InAl2GaAs3Sb (Cm), (010) surface, 4.2 Å film by DFT (PBEsol) -> surface energy 0.54 J m-2
Ga₂GeTe (R3m, no. 160), (112̄0) surface plane, thickness t = 6.2 Å by DFT (PBE) (remark: doubtful: it includes the strain energy of another functional's geometry) -> surface energy 0.43 J m-2
monoclinic hafnium(IV) oxide (P2₁/c, no. 14), (010) surface plane, thickness t = 5.2 Å by CHGNet 0.3.0 (machine-learned potential) -> surface energy 1.85 J m-2
Mo (Im-3m), (111) surface, 5.4 Å film by DFT (PBE) -> surface energy 3.07 J m-2; vs expt.: Mo (bcc, Im-3m): mean surface energy 2.2 J/m²
rutile SnO2 (P42/mnm), (100) surface, 9.7 Å film by MACE-MPA-0 (machine-learned potential) -> surface energy 1.15 J m-2
MgCdTe2 (R3m), (11-20) surface, 11.4 Å film by PET-OMAD-S (machine-learned potential) -> surface energy 0.30 J m-2
AuPt (P4/mmm), (110) surface, 9.9 Å film by SevenNet-l3i5 (machine-learned potential) -> surface energy 1.25 J m-2
Nb₂AsP (Cm, no. 8), (010) surface plane, thickness t = 5.1 Å by DFT (LDA) (remark: doubtful: it includes the strain energy of another functional's geometry) -> surface energy 2.86 J m-2
orthorhombic PtSi (Pnma), (001) surface, 5.9 Å film by DFT (PBEsol) -> surface energy 1.70 J m-2
SrRu₂As₂ (I4/mmm, no. 139), (100) surface plane, thickness t = 8.3 Å by PET-OMat-S (machine-learned potential) -> surface energy 1.24 J m-2
Pb₄SnSeTe₄ (R3m, no. 160), (112̄0) surface plane, thickness t = 6.9 Å by DFT (PBE) -> surface energy 0.35 J m-2
anatase titanium(IV) oxide (I4₁/amd, no. 141), (100) surface plane, thickness t = 3.8 Å by DFT (PBEsol) -> surface energy 0.58 J m-2; vs expt.: TiO2 (anatase, I41/amd): mean surface energy 0.7 J/m²
Ta2NbC3 (Immm), (010) surface, 4.5 Å film by PET-OMAD-S (machine-learned potential) -> surface energy 1.74 J m-2
aluminium monoxycarbide (P6̄m2, no. 187), (112̄0) surface plane, thickness t = 10.4 Å by DFT (PBE) -> surface energy 1.17 J m-2
CsCl-type VMn, (110) surface plane, thickness t = 10.2 Å by DFT (PBE) (remark: doubtful) -> surface energy 3.14 J m-2
HfTi4N5 (Immm), (001) surface, 15.3 Å film by DFT (PBE) -> surface energy 2.61 J m-2
Pt₂Sn₃ (P6₃/mmc, no. 194), (0001) surface plane, thickness t = 6.5 Å by DFT (PBEsol) -> surface energy 0.88 J m-2
CuTlSe2 (I-42d), (110) surface, 8.3 Å film by DFT (PBEsol) -> surface energy 0.36 J m-2
GaAlN₂ (R3m, no. 160), (112̄0) surface plane, thickness t = 7.9 Å by PET-OMat-S (machine-learned potential) -> surface energy 2.01 J m-2
molybdenum diphosphide (Cmc2₁, no. 36), (010) surface plane, thickness t = 5.6 Å by revPBE (remark: doubtful: it includes the strain energy of another functional's geometry) -> surface energy 1.10 J m-2
rock-salt NaBr (Fm-3m), (110) surface, 10.5 Å film by PET-MAD-S 1.6+D3(BJ) (machine-learned potential) -> surface energy 0.43 J m-2; vs expt.: NaBr (Fm-3m): surface energy 0.178 J/m² ((001) face, extrapolated to 0 K, cleavage or contact angle)
Li₂RuSb₂ (Cmcm, no. 63), (010) surface plane, thickness t = 7.0 Å by DFT (LDA) -> surface energy 0.25 J m-2
K₂NaAlAs₂ (Ibam, no. 72), (010) surface plane, thickness t = 7.6 Å by DFT (r2SCAN) (remark: doubtful: it includes the strain energy of another functional's geometry) -> surface energy 0.19 J m-2
Pt₂GeSi (Pmc2₁, no. 26), (010) surface plane, thickness t = 6.1 Å by PET-OMat-S (machine-learned potential) -> surface energy 1.45 J m-2